DFT results

formula & symmetry & system & method & remark & result \\
\hline
Cr2PtCu & P4/mmm, no. 123 & - & r2SCAN & - & mean density of states in a window of roughly ±0.4 eV centred on E_F 0.914 states/eV per atom; max. atomic spin moment m_s 3.198 μB \\
Sc4IrCu3 & P4/mmm, no. 123 & - & r2SCAN+rVV10 & - & V/N 17 Å³ per atom \\
RuIrAg3Al5 & Cm & - & BEEF-vdW & - & calculated electronic band gap 0.0 eV \\
MnHgBr2 & C2/m & - & PBEsol+U & - & max. atomic spin moment m_s 4.714 μB \\
cubic Laves phase LaOs2 & - & - & PBEsol+U & - & mean density of states in a window of roughly ±0.2 eV centred on E_F 1.254 states/eV per atom \\
Cu4AgAl5 & P4/mmm, no. 123 & -2.4% uniaxial strain along [110] & HSE06 & - & calculated electronic band gap 0.0 eV \\
C2H3CuClN & P21/m, no. 11 & on the lattice of C2H3AuClN & HSE06+BSE & - & lowest direct exciton binding energy 1.813 eV; lowest dipole-allowed exciton energy 2.654 eV; photon energy at which the absorption coefficient reaches 10 μm⁻¹ 2.638 eV; R(589 nm) 10.78 %; refractive index at a wavelength of 589 nm 1.978 \\
Nb6Pd7 & R-3m, no. 166 & - & PET-OMat-S (machine-learned potential) & without LO-TO splitting & top zone-centre optical mode 306 1/cm \\